Computed values

Zn2SeTe in R3m / WC / m_h* (harmonic average over directions): 0.186 mₑ / isotropic shear modulus μ (Hill approximation): 22.80 GPa / polycrystalline Young's modulus (Hill): 60.39 GPa / elastic stiffness constant C11: 91.68 GPa / elastic stiffness constant C12: 41.21 GPa
Cd2MgSeTe2 in P3m1, No. 156 / revPBE+D3(BJ) / m_h* (harmonic average over directions): 0.267 mₑ
α-cristobalite-like carbon dioxide / LDA / m_h* (harmonic average over directions): 1.373 mₑ
Al3As2PO12 in C2, No. 5, +1.6% [001] uniaxial strain / GLLB-SC (remark: doubtful) / m_h* (harmonic average over directions): 8.688 mₑ
SnGe2O6 in C2, No. 5, -1.2% equibiaxial strain in (001) / TPSS (remark: doubtful) / m_h* (harmonic average over directions): 6.160 mₑ
In2ScAlN4 in P3m1 / GGA-PBE / m_h* (harmonic average over directions): 0.417 mₑ / isotropic shear modulus μ (Hill approximation): 56.59 GPa / polycrystalline Young's modulus (Hill): 149.5 GPa / elastic stiffness constant C11: 221.3 GPa / elastic stiffness constant C12: 101.7 GPa
RbScPBr in R3m, No. 160 / GGA-PBE (remark: doubtful) / m_h* (harmonic average over directions): 1.711 mₑ
K5AgS3 in P-62m, on the lattice of K5AgSe3 / r²SCAN+rVV10 (remark: doubtful) / m_h* (harmonic average over directions): 4.707 mₑ